adsorbed Cl atom on C-precovered Mo(110), C precoverage 5.3 × 10¹⁴ cm⁻² (supercell area of 1.12 nm²) was studied in r2SCAN+rVV10//rev-vdW-DF2 (remark: the same calculation in rev-vdW-DF2 missed its lab check on clean surfaces; the surface itself rearranges; the layer has a lower arrangement that the search missed), where its Ead (negative = bound) equals -4.45 eV and its weakening of adsorption relative to the clean surface (positive if weaker) equals 0.12 eV.